Q: What does BLYP give for Fe4STe3 (Pmm2) (remark: doubtful: it relaxed to a cell whose proportions differ from the given one's by over 8%)?
A: The net spin moment is 1.32 μ_B/atom.

Task: estimate the DFT-LDA result for RuPBr (P6̄m2) (at 0.5 GPa).
Answer: net spin moment 0.32 μ_B/atom